Simulation summary

Calculations on Sr2TiMoO6 [C2/m] with r2SCAN+U yield an electron effective mass along [010] of 0.49 m_e, an electron effective mass at 2° from the a axis of 0.52 m_e and a me* at 2° from the ab-plane normal of 4.6 m_e.
With r2SCAN, we obtain for BaGe2F6 [C2/c] a second-order elastic constant C46 of -3.2 GPa.